First-principles data

Pd6ZnIn5 (C2/m, #12), substitutional cobalt impurity at the palladium site (next to 7 In, 6 Pd and 1 Zn), 1 of 12 replaced / r2SCAN+rVV10 (remark: doubtful) / total magnetization of the cell: 1.865 μ_B
gallium orthotantalate (GaTaO4) (Pna2_1, #33), (1 0 0) surface plane, d_slab = 8.4 Å / GGA-PBEsol / ionization potential (IP): 7.16 eV